Simulation summary

- Y2AuMg in Fm-3m: SCAN+rVV10 computed VBM–CBM gap 0.00 eV
- HfAgSi<sub>2</sub> in P4/nmm: rev-vdW-DF2 computed VBM–CBM gap 0.00 eV
- RuPd3Ge2Si2 in P4mm: MGGAC computed VBM–CBM gap 0.00 eV
- ZrSnPt2Se8 in P1, +2% biaxial strain in the (001) plane: GW (G₀W₀@r²SCAN) computed VBM–CBM gap 1.23 eV
- ordered Sn<sub>0.5</sub>Si<sub>1.5</sub>GeC in Cm, pressurized to 1.5 GPa: WC computed VBM–CBM gap 0.00 eV
- SrCaCoMoO<sub>6</sub> in I-4: r²SCAN computed VBM–CBM gap 0.00 eV
- Hf<sub>3</sub>S<sub>2</sub>Se<sub>2</sub>Te<sub>2</sub> in P3m1, sheared by +5.4% between the [1-100] and [0001] axes: HSEsol computed VBM–CBM gap 0.00 eV
- In<sub>6</sub>AlAs<sub>6</sub>P in R3m, (0001)-plane biaxial strain: -3%: SCAN+rVV10 computed VBM–CBM gap 0.21 eV